Simulation summary

## am-SiO2 with a surface OH concentration of 4.1 per nm², C atom (in C6H16NSi; bonded to 3 H and Si; one of 2 alike) of the adsorbed product of the step O-H* + SiMe3(NEt2) → O-SiMe2(NEt2)* + CH4, coverage 0.69 × 10¹⁴ cm⁻²
PBEsol ΔSCF on r2SCAN+rVV10 geometries results
remark: not checked against measurements; one small patch, and a learned potential made the glass; the surface is metastable, as it has a lower form; the product may have lower forms
core-level C 1s binding-energy shift (relative to C bonded to 3 H and Si in gaseous SiMe3(NEt2)): 0.15 eV